DFT results

Task: estimate the r2SCAN meta-GGA result for Rh2FeSi (I4/mmm).
Answer: interband ε2 at 0.5 eV 17, interband ε2 at 0.75 eV 17, interband ε2 at 1 eV 13, interband ε2 at 1.25 eV 16, interband ε2 at 1.5 eV 18 and interband ε2 at 2 eV 19

Task: estimate the r2SCAN meta-GGA result for Ti2PdZn (I4/mmm).
Answer: interband ε2 at 0.5 eV 67, interband ε2 at 0.75 eV 46, interband ε2 at 1 eV 24, interband ε2 at 1.25 eV 20, interband ε2 at 1.5 eV 17 and interband ε2 at 2 eV 14

Task: estimate the r2SCAN meta-GGA result for LaAu2 (P6/mmm).
Answer: interband ε2 at 0.5 eV 50, interband ε2 at 0.75 eV 44, interband ε2 at 1 eV 31, interband ε2 at 1.25 eV 27, interband ε2 at 1.5 eV 23 and interband ε2 at 2 eV 6.5

Task: estimate the r2SCAN meta-GGA result for La2RhIn (Pnma).
Answer: interband ε2 at 3 eV 13 and interband ε2 at 5 eV 8.3

Task: estimate the r2SCAN meta-GGA result for Cr3Ir (Pm-3n).
Answer: interband ε2 at 3 eV 26 and interband ε2 at 5 eV 12

Q: What does r2SCAN meta-GGA give for CaMg5 (Cmmm)?
A: The interband ε2 at 3 eV is 3.9 and the interband ε2 at 5 eV is 1.5.

Task: estimate the r2SCAN meta-GGA result for Ti6CuC4 (Cmcm).
Answer: interband ε2 at 3 eV 16 and interband ε2 at 5 eV 10

Q: What does r2SCAN meta-GGA give for CaMgAl (Imma)?
A: The interband ε2 at 3 eV is 9.0 and the interband ε2 at 5 eV is 3.5.